Relaxed structures from a DFT study of the reaction CH3OH* → CH3O* + H* on Ir(111) precovered with 3.1 acac per nm²

They can include metastable forms and reference structures, such as a clean host or a free molecule. Learned potentials proposed many of the starting structures, and made any amorphous part.

A slab (C25H35Ir150O10), relaxed in rev-vdW-DF2 with the first 100 atoms held:
220
Lattice="13.643 0 0 -6.8215 11.8152 0 0 0 30" pbc="T T F"
Ir 1.364 0.788 6
Ir 4.093 0.788 6
Ir 6.821 0.788 6
Ir 9.55 0.788 6
Ir 12.279 0.788 6
Ir 0 3.151 6
Ir 2.729 3.151 6
Ir 5.457 3.151 6
Ir 8.186 3.151 6
Ir 10.914 3.151 6
Ir -1.364 5.514 6
Ir 1.364 5.514 6
Ir 4.093 5.514 6
Ir 6.822 5.514 6
Ir 9.55 5.514 6
Ir -2.729 7.877 6
Ir 0 7.877 6
Ir 2.729 7.877 6
Ir 5.457 7.877 6
Ir 8.186 7.877 6
Ir -4.093 10.24 6
Ir -1.364 10.24 6
Ir 1.364 10.24 6
Ir 4.093 10.24 6
Ir 6.822 10.24 6
Ir 0 0 8.228
Ir 2.729 0 8.228
Ir 5.457 0 8.228
Ir 8.186 0 8.228
Ir 10.914 0 8.228
Ir -1.364 2.363 8.228
Ir 1.364 2.363 8.228
Ir 4.093 2.363 8.228
Ir 6.822 2.363 8.228
Ir 9.55 2.363 8.228
Ir -2.729 4.726 8.228
Ir 0 4.726 8.228
Ir 2.729 4.726 8.228
Ir 5.457 4.726 8.228
Ir 8.186 4.726 8.228
Ir -4.093 7.089 8.228
Ir -1.364 7.089 8.228
Ir 1.364 7.089 8.228
Ir 4.093 7.089 8.228
Ir 6.821 7.089 8.228
Ir -5.457 9.452 8.228
Ir -2.729 9.452 8.228
Ir 0 9.452 8.228
Ir 2.729 9.452 8.228
Ir 5.457 9.452 8.228
Ir 0 1.575 10.456
Ir 2.729 1.575 10.456
Ir 5.457 1.575 10.456
Ir 8.186 1.575 10.456
Ir 10.914 1.575 10.456
Ir -1.364 3.938 10.456
Ir 1.364 3.938 10.456
Ir 4.093 3.938 10.456
Ir 6.822 3.938 10.456
Ir 9.55 3.938 10.456
Ir -2.729 6.301 10.456
Ir 0 6.301 10.456
Ir 2.729 6.301 10.456
Ir 5.457 6.301 10.456
Ir 8.186 6.301 10.456
Ir -4.093 8.665 10.456
Ir -1.364 8.665 10.456
Ir 1.364 8.665 10.456
Ir 4.093 8.665 10.456
Ir 6.821 8.665 10.456
Ir -5.457 11.027 10.456
Ir -2.729 11.027 10.456
Ir 0 11.027 10.456
Ir 2.729 11.027 10.456
Ir 5.457 11.027 10.456
Ir 1.364 0.788 12.684
Ir 4.093 0.788 12.684
Ir 6.821 0.788 12.684
Ir 9.55 0.788 12.684
Ir 12.279 0.788 12.684
Ir 0 3.151 12.684
Ir 2.729 3.151 12.684
Ir 5.457 3.151 12.684
Ir 8.186 3.151 12.684
Ir 10.914 3.151 12.684
Ir -1.364 5.514 12.684
Ir 1.364 5.514 12.684
Ir 4.093 5.514 12.684
Ir 6.822 5.514 12.684
Ir 9.55 5.514 12.684
Ir -2.729 7.877 12.684
Ir 0 7.877 12.684
Ir 2.729 7.877 12.684
Ir 5.457 7.877 12.684
Ir 8.186 7.877 12.684
Ir -4.093 10.24 12.684
Ir -1.364 10.24 12.684
Ir 1.364 10.24 12.684
Ir 4.093 10.24 12.684
Ir 6.822 10.24 12.684
Ir 5.464 0.003 14.93
Ir 9.541 2.347 14.91
Ir 1.364 2.362 14.885
Ir 4.104 2.356 14.875
Ir 6.824 2.353 14.896
Ir 12.271 2.369 14.873
Ir -0.02 4.718 14.881
Ir 2.724 4.738 14.89
Ir 5.47 4.723 14.913
Ir 8.177 4.717 14.935
Ir 10.902 4.717 14.893
Ir -4.091 7.095 14.949
Ir -1.377 7.102 14.915
Ir 1.367 7.094 14.893
Ir 4.101 7.095 14.927
Ir -5.441 9.459 14.914
Ir -2.728 9.467 14.913
Ir 2.737 9.456 14.926
Ir 5.466 9.454 14.92
Ir -6.814 11.811 14.923
Ir -4.092 11.814 14.897
Ir 1.359 11.811 14.93
Ir 4.096 11.809 14.907
Ir 6.839 7.072 14.964
Ir 0.003 9.447 14.961
Ir 10.94 1.592 17.044
Ir 4.033 3.917 17.03
Ir 0.017 6.268 17.025
Ir -0.01 1.625 17.067
Ir 2.724 1.611 17.05
Ir 1.331 3.928 17.068
Ir 9.55 3.899 17.089
Ir 6.794 3.953 17.087
Ir -2.684 6.313 17.072
Ir 2.719 6.274 17.145
Ir 5.445 6.299 17.125
Ir -1.352 8.635 17.1
Ir 1.38 8.64 17.115
Ir 4.108 8.672 17.095
Ir 6.868 8.662 17.075
Ir -5.47 11.048 17.116
Ir -0.017 11.028 17.102
Ir 2.735 11.045 17.109
Ir -2.76 11.092 17.133
Ir 5.44 1.641 17.203
Ir 8.184 1.556 17.159
Ir -1.39 3.933 17.237
Ir 8.207 6.309 17.157
Ir -4.053 8.697 17.233
Ir 5.465 11.046 17.151
O -2.284 5.979 19.044
C 6.186 2.274 19.127
O 6.503 3.618 19.054
C 9.925 4.077 19.138
C -2.252 4.607 19.136
O -1.755 8.679 19.052
C 7.554 1.496 19.199
O 8.367 5.954 19.249
O 5.177 6.178 19.226
C 2.743 6.336 19.243
O 1.416 8.38 19.217
C -3.064 9.081 19.161
C -3.03 10.663 19.19
O 0.055 11.021 19.183
O -5.353 11.206 19.222
O 4.275 8.796 19.255
C 5.282 10.975 19.308
O 2.902 11.272 19.261
H 9.907 3.103 19.649
H 2.35 5.348 19.584
C 5.27 9.527 19.579
C 4.024 11.587 19.744
C 7.343 0.185 19.817
H 8.229 2.1 19.827
C 8.968 5.005 19.805
C 1.784 7.353 19.823
H -2.132 10.922 19.768
C -4.229 11.206 19.802
H 6.155 11.457 19.756
C 4.123 6.341 19.869
H 4.288 2.648 20.056
H -0.351 4.542 20.142
H 6.599 7.941 20.204
C 5.201 2.07 20.266
H -1.304 3.052 20.316
C -1.367 4.147 20.284
H -3.5 7.354 20.342
H 4.928 1.016 20.384
C -3.675 8.433 20.391
H -4.75 8.627 20.471
C 6.306 8.957 20.505
H 7.179 9.612 20.547
H 0.02 6.93 20.888
C 10.881 0.639 20.973
H 10.071 1.381 20.965
H 11.851 1.141 21.07
C 1.081 7.116 21.134
H 2.639 1.021 21.17
H 5.642 2.435 21.215
H -1.761 4.523 21.249
C -4.238 11.735 21.21
C 8.69 4.816 21.27
H -3.163 8.826 21.291
C 0.681 11.774 21.299
H 8.011 3.952 21.371
C 4.258 6.341 21.369
H 5.863 8.907 21.52
H 1.407 10.963 21.454
H 5.315 6.263 21.647
H 8.192 5.702 21.686
H 1.478 6.265 21.699
H 1.107 8.031 21.745
H -0.281 11.438 21.717
H -5.185 11.471 21.704
H 7.832 0.861 21.828
H 9.613 4.593 21.826
H 3.707 5.486 21.793
H 3.824 7.258 21.794
H -3.388 11.365 21.798
H 3.926 11.813 21.864
